Simulation summary

Q: What does HSE06 on r2SCAN+rVV10 geometries give for strontium-doped HfO$_2$, antipolar orthorhombic phase (Pbca), 3.12% of cation sites doped, 1.56% of oxygen sites vacant as compensation (clamped to the polar phase's (111) plane at -3% biaxial strain, in its own lowest orientation, one quasi-random Hf31SrO63 cell) (remark: not checked against measurements)?
A: The energy relative to the polar Pca21 film is -29.4 meV per formula unit.

Task: estimate the harmonic transition-state theory on rev-vdW-DF2 result for the surface reaction BH(ads) → B(ads) + H(ads) on Cu(111) (remark: this method missed its lab check on barriers).
Answer: log10 of the forward rate constant in s⁻¹ (200 °C) -0.4, log10 of the forward rate constant in s⁻¹ (300 °C) 1.9, log10 of the forward rate constant in s⁻¹ (400 °C) 3.5 and log10 of the backward rate constant in s⁻¹ (300 °C, per site at unit coverages) 10.3

Task: estimate the DFT-HSE06 result for polar orthorhombic (Pca21) Hf$_{0.5}$Zr$_{0.5}$O$_2$ with Lu on 3.12% of the cation sites and Ta on 3.12% of the cation sites (stress-free, one quasi-random Hf15Zr15LuTaO64 cell, single domain, axis 1 the long one and 3 along the polarization as counted from fluorite) (remark: not checked against measurements).
Answer: elastic constant C44 94 GPa, elastic constant C55 86 GPa and elastic constant C66 128 GPa

Q: What does DD-PBE0 give for interstitial O in amorphous InGaZnO4 of low density (5.53 g/cm³) (at a site where it rests at charge 0 as a peroxide ion, with O bonded to Zn at 1.98 Å, In at 2.17 Å, and O bonded to Ga at 1.99 Å, Zn at 2.05 Å, In at 2.57 Å, Fermi level at the conduction band minimum, against ½O2) (remark: a learned potential made the glass; not checked against measurements, and a related check on crystals missed; a single hole may be bound too weakly; one site in one model)?
A: The formation energy (charge -1) is 0.26 eV.

Q: What does DFT-HSE06 give for interstitial molecular H$_2$ in amorphous In-Ga-Zn-O with In:Ga:Zn of 4:1:1 (mean over sites beside voids, Fermi level at the conduction band minimum, against H2 gas) (remark: a learned potential made the glass; not checked against measurements)?
A: The formation energy (charge 0, where H2 stays whole) is 0.26 eV.

Task: estimate the LC-ωPBE-D3(BJ)/SMD//B3LYP-D4 result for the Si-O bond-breaking step for hydrogen silsesquioxane (cluster model SiH(OH)$_2$-OSiH$_3$) reacting with H$_3$PO$_4$ in water (3 further explicit waters, etchant at 1 mol/L, an alternative to the lowest path found, associative path) (remark: this method missed its lab check).
Answer: Gibbs energy barrier at 25 °C (largest rise from the reactants or any minimum reached first) 69.2 kJ/mol

Task: estimate the HSE06 on r2SCAN geometries result for an O atom (bonded to 1 In and 2 Zn; 3.11 Å from the defect) at interstitial H (charge -1; as H on metal; nearest metals In at 1.9 Å, In at 1.9 Å, Zn at 3.5 Å, Zn at 3.5 Å and In at 3.6 Å) in non-crystalline In–Ga–Zn oxide with [In]:[Ga]:[Zn] = 4:2:3 (remark: such values missed their lab check; a learned potential made the glass; usually not the lowest form at this charge; includes a lasting rearrangement of the glass).
Answer: quadrupole coupling C_Q of ¹⁷O 5.92 MHz

Q: What does rev-vdW-DF2 give for Si2H6 adsorbed on bare NiAl(110) (coverage 1.08 per nm², intact) (remark: the same calculation in r2SCAN+rVV10 missed its lab check; partly dissociated, with a bond stretched by over 18%)?
A: The adsorption energy (negative if bound) is -1.86 eV.

Q: What does a mean-field microkinetic model on optB88-vdW//rev-vdW-DF2 (worse than guessing on published processes) give for the [RhCl(PF₃)₂]2/Al(CH₃)₃/H₂ thermal ALD process for RhAl on Al/Rh-terminated RhAl(110) (doses: 10 Pa for 2 s then 100 Pa for 10 s then 100 Pa for 10 s, with 5 s purges) (remark: this model missed its lab check; growth from the precursor alone may be false; unlimited, CVD-like growth from an endless supply of gas, with solid Rh2P favoured; the amount may depend on the film's assumed reach)?
A: The net Al growth per cycle (400 °C) is 51 atoms/nm² and the net Rh growth per cycle (400 °C) is 50 atoms/nm².

Task: estimate the transition-state theory on optB88-vdW//r2SCAN+rVV10 result for bis(ethylcyclopentadienyl)ruthenium adsorbed on a full inhibitor layer of acetic acid (bound by AcOH + OH* → C2H3O2* + H2O; 5.4 per nm²) on amorphous Al2O3 with 7.2 OH per nm² (1.11 nm² cell, gas at 10 Pa) (remark: not checked against measurements; crowded by its periodic images; one patch of a glass that a learned potential made; the reference layer relaxed to a lower form; the slab has a lower form; with estimated vibrations).
Answer: log10 of the equilibrium fractional coverage by the intact molecule, ignoring reactions (250 °C) -5.1

Task: estimate the rev-vdW-DF2 on r2SCAN+rVV10 geometries result for one Sb atom on free-standing single-layer h-BN with a tetravacancy (one N and its three neighbours) where O replaces each of the 6 rim atoms (remark: the same calculation in r2SCAN+rVV10 missed its lab check).
Answer: binding energy (at its deepest site, against the free atom, positive if bound) 0.21 eV, energy relative to the free atom (at the transition state for passing through) 1.97 eV, energy relative to an adatom on the pristine sheet (at its deepest site) -0.04 eV and energy relative to an adatom on the pristine sheet (at the transition state for passing through) 2.14 eV

Task: estimate the r2SCAN ΔSCF on r2SCAN+rVV10 geometries result for an N atom (in C9H17N2Zr; bonded to 2 C and Zr, and to Mo of the surface) of reacted ZrCp(NMe2)3 (split into C9H17N2Zr (on Mo and O) and C2H6N (on Mo)) on Mo(110) with one threefold-site O atom per two top-layer Mo atoms (2×1 periodicity) (coverage 0.89 per nm²) (remark: its lab check passed, but had no case like this; other products may be lower).
Answer: core-level N 1s binding energy (from the Fermi level, calibrated to one measured line) 398.22 eV

Task: estimate the LAK + defect scattering theory result for off-center O on Rh's site in Rh2Si [Pnma] (the 4c Rh site whose nearest neighbor is Si at 2.47 Å) (remark: not checked against measurements; another form has nearly the same energy).
Answer: residual resistivity in the dilute limit (averaged over directions) 48.8 μΩ cm per at.%

Q: What does PBE0-D3(BJ)//ωB97X-D3(BJ) give for the gas-phase dissociative electron attachment e⁻ + C5F10O → (CF3)2CFCO⁻ (as loosely held pieces) + CF3 (parent molecule: perfluoro(3-methyl-2-butanone)) (remark: not checked against measurements)?
A: The thermochemical threshold energy at 0 K is 1.02 eV.

Task: estimate the r2SCAN+rVV10 result for (1-ethyl-1,4-cyclohexadiene)(ethylbenzene)ruthenium adsorbed on a full inhibitor layer of (dimethylamino)trimethylsilane (bound by SiMe3(NMe2) → SiC5H14N* + ½ H2; 1.9 per nm²), less one molecule per cell, on clean Ru(0001) surface (1.57 nm² cell).
Answer: shortest distance from the molecule's Ru to the surface's Ru 2.69 Å, shortest distance from the molecule's C to the surface's Ru 2.15 Å, height of the precursor's Ru above the undisturbed layer's top heavy atom -2.3 Å and net Bader charge of the adsorbed molecule -0.71 e

Task: estimate the ωB97M-V/C-PCM//B3LYP-D4 result for Si-Ge bond breaking by NH$_2$O⁻(aq) in SiGe modeled as a SiH$_2$(GeH$_3$)-GeH$_3$ cluster (3 further explicit waters, etchant at 1 mol/L, associative path) (remark: this method missed its lab check; no saddle was found, so a constrained structure stands in for it).
Answer: Gibbs energy of the first transition state relative to the separated reactants (Si-O forms, 25 °C) 33.1 kJ/mol

Q: What does harmonic transition-state theory on r2SCAN+rVV10//rev-vdW-DF2 give for the reaction Mo(NH2)F4* → Mo(NH)F4* + H* on Mo/N-terminated β-Mo2N(001) (remark: the same calculation in rev-vdW-DF2 missed its lab check on barriers; may include the slab's own magnetism)?
A: The log10 of the forward rate constant in s⁻¹ (200 °C) is -2.0, the log10 of the forward rate constant in s⁻¹ (300 °C) is 0.7 and the log10 of the forward rate constant in s⁻¹ (400 °C) is 2.5.

Task: estimate the DFT-HSE06 result for a Gd dopant on a Sn site in rutile SnO$_2$ [#136] (remark: a lower state may be missing; the carriers may be the host's own; a charge may not be stable; the host's gap may be too narrow; not checked against measurements; 4f levels left out).
Answer: transition level above valence band (+1/0) 0.25 eV and transition level below conduction band (+1/0) 2.61 eV

Q: What does DD-RSH-CAM give for the P interstitial in α-SnO?
A: The distance from the P atom to its nearest neighbour, Sn (charge -1) is 2.30 Å.

Q: What does DFT-r2SCAN give for Zn on Al's site next to interstitial H in wurtzite AlN [P63mc] (charge 0, C3v symmetry, local vibrational mode: the only one, mainly a stretch of N-H) (remark: the neighbours' giving way would lower it by roughly 1%)?
A: The anharmonic fundamental wavenumber (along this mode alone) is 3378 cm-1, the anharmonic first-overtone wavenumber is 6660 cm-1, the anharmonic fundamental wavenumber (with D in place of H) is 2475 cm-1, the anharmonic H/D wavenumber ratio is 1.365 and the anharmonic change of the wavenumber (from the harmonic one) is -3.3 %.

Q: What does transition-state theory on ωB97M-V//r2SCAN+rVV10 give for the reaction C2H3O2* + H2O → AcOH + OH* at a full inhibitor layer of acetic acid (bound by AcOH + OH* → C2H3O2* + H2O; 3.4 per nm²) on amorphous SiO2 with 4.1 OH per nm² (1.45 nm² cell, gas at 10 Pa) (remark: r2SCAN+rVV10 missed its lab check on layers' densities and losses; one patch of a glass that a learned potential made; the slab has a lower form)?
A: The Arrhenius activation energy of desorption of the gaseous product (250 °C) is 0.51 eV and the log10 of the rate constant of desorption of the gaseous product in s⁻¹ (250 °C) is 11.4.

Task: estimate the ωB97M-V//r2SCAN+rVV10 result for the reaction Hf* + 4 F* + 2 Ga(NMe2)3(g) → Hf vacancy + HfF2(NMe2)2(g) + 2 GaF(NMe2)2(g) at a top Hf atom (originally bonded to 5 F and 1 O) on am-HfO$_2$ with 6.7 F per nm² of surface (1.19 nm² cell) (remark: r2SCAN+rVV10 missed its lab check on which materials etch; one patch of a glass that a learned potential made; the surface is metastable, as it has a lower form).
Answer: overall reaction energy per atom removed 5.34 eV

Q: What does RPBE//rev-vdW-DF2 give for the reaction Rh(cyclo[CCHCHCHCH])(C2H4)2* → Rh(C2H4)2* + cyclo[CCHCHCHCH]* on Rh(111) (remark: this method puts whole depositions too far uphill)?
A: The reaction energy (each species adsorbed separately) is 0.40 eV.

Task: estimate the HSE06 (relaxed in HSE06) + transition-state theory with r2SCAN prefactors result for H interstitial in amorphous In-Zn-O (In:Zn = 1:3) (153-atom sample no. 4) (remark: a learned potential made the glass; the activation energy is too high, to judge by measurements; the highest saddle's energy is only estimated).
Answer: activation energy of the defect's diffusivity (charge +1, 100 to 400 °C) 1.01 eV and log10 of the diffusivity's Arrhenius prefactor in cm²/s (charge +1, 100 to 400 °C) -1.1

Task: estimate the PBEsol + harmonic transition-state theory on rescaled r2SCAN geometries and vibrations result for O$_{i}$ diffusion in tetragonal Ti$_2$N [#136] (in the fastest direction, along [001], under 1 bar of O2, as if the solution stayed dilute and no compound formed) (remark: not checked against measurements; one saddle of the network is mostly a move of host atoms, with an assumed prefactor; beyond the dilute limit, so only a formal value).
Answer: log10 of the permeability in atoms/(m s) (100 °C) 66.7, log10 of the permeability in atoms/(m s) (400 °C) 44.7 and log10 of the permeability in atoms/(m s) (800 °C) 34.6

Task: estimate the ωB97M(2)//PBE0-D3(BJ) result for the gas-phase reaction RuCpEt(CO)2 + NH3 → RuCp(NH2)(CO)2 + C2H6 (remark: not checked against measurements; the barrier from the reactants' complex may be much higher).
Answer: activation enthalpy at 298 K (one step, from separated reactants) 254.9 kJ/mol

Task: estimate the TASK on r2SCAN geometries result for heavily doped Si (Fd-3m) with Ge substituting for 1.56% of the host atoms (7.7×10²⁰ cm⁻³) (periodic array of neutral dopants, at the undoped r2SCAN lattice, no spin-orbit coupling) (remark: not checked against measurements).
Answer: shift of the valence band edge on doping (aligned at the host's cores) 0.009 eV, spectral weight kept by the valence band edge 100 %, share of the valence band edge on Ge 2.5 %, shift of the conduction band edge on doping (aligned at the host's cores) 0.004 eV, spectral weight kept by the conduction band edge 99 % and share of the conduction band edge on Ge 2.0 %

Q: What does harmonic transition-state theory on rev-vdW-DF2 give for the reaction TiCpCl2* → TiCl2* + (Cp)* on Si-terminated C49-TiSi2(021) (axes a < c < b) (remark: this method missed its lab check on barriers; the surface itself rearranges; a much lower path may exist; DFT didn't follow the whole path)?
A: The log10 of the forward rate constant in s⁻¹ (200 °C) is -5.5, the log10 of the forward rate constant in s⁻¹ (300 °C) is -2.2 and the log10 of the forward rate constant in s⁻¹ (400 °C) is 0.2.

Task: estimate the r2SCAN+rVV10 result for the etch step (*C)3SiF + H(g) → (*C)2SiHF + *C• (H• breaking the Si-C back bond, from the Si side) on 4H-SiC(0001):F (1 F per top Si) (0.98 nm² cell) (remark: on the hexagonally stacked one of this polytype's two terraces; charges from the smooth valence density).
Answer: Bader charge of the reacting C atom at the transition state -2.41 e, Bader charge of the reacting Si atom at the transition state 2.80 e and Bader charge of the reacting H atom at the transition state -0.31 e

Q: What does DFT-r2SCAN give for Al$_{0.75}$Sc$_{0.25}$N (wurtzite), B content 8.33% of cation sites ((0001) film at +3% biaxial strain, one quasi-random Al32Sc12B4N48 cell, uniform polarization reversal through the layered hexagonal structure) (remark: not checked against measurements)?
A: The switching barrier is 127.3 meV per formula unit and the energy of the reversed state relative to the start, with the dopants left in place is 13.9 meV per formula unit.

Q: What does HISS give for missing O atom with H added, near the boundary of amorphous HfO$_2$ on amorphous InGaZn$_4$O$_7$ (0.6 Å into the amorphous InGaZn4O7 from interface 1) (remark: one site in one model; a metastable level in HSE06; the passivant doesn't stay bonded at the defect; includes a wider rearrangement of the stack; its depth differs with its charge; the same calculation in HSE06 missed its lab check)?
A: The transition level above valence band of amorphous InGaZn4O7 (+2/+1) is 1.95 eV.

Task: estimate the r2SCAN+rVV10 result for layered hexagonal (held flat) GaN with Nd on 33.3% of the cation sites (stress-free, one quasi-random Ga32Nd16N48 cell).
Answer: volume per cation site 28.34 Å³ and c/a ratio 1.443